First-principles data

Task: estimate the optB88-vdW//rev-vdW-DF2 result for the reaction CH3CNHCH* → CH3CNHC* + H* on Ru(10-15) (remark: the same calculation in rev-vdW-DF2 missed its lab check).
Answer: activation energy from the adsorbed reactant 0.50 eV

Task: estimate the optB88-vdW//rev-vdW-DF2 result for the reaction Mo((CH3)3CN)2(N(CH3)2)2* → Mo(CH3C(CH2)(CH3)N)((CH3)3CN)(N(CH3)2)2* + H* on Mo(110) precovered with 1.1 (CH3)3CN per nm² (1.75 nm² of surface per periodic cell) (remark: the same calculation in rev-vdW-DF2 missed its lab check on clean surfaces' barriers; an adsorbed state may be short-lived).
Answer: activation energy from the adsorbed reactant 0.92 eV

Task: estimate the r2SCAN+rVV10//rev-vdW-DF2 result for NH3* dissociation to NH2* + H* on CH2CHCH2/Rh(111) with 3.0 CH2CHCH2 species/nm² (1.01 nm² of surface per periodic cell) (remark: the same calculation in rev-vdW-DF2 missed its lab check on clean surfaces' barriers; the slab's lower magnetic state isn't used).
Answer: activation energy from the adsorbed reactant 1.29 eV, reverse activation barrier from the separately adsorbed products 1.36 eV, ETS − E(gas-phase reactant) 0.36 eV and coverage-induced shift of the transition-state energy from its clean-surface value, both relative to the gas phase 0.24 eV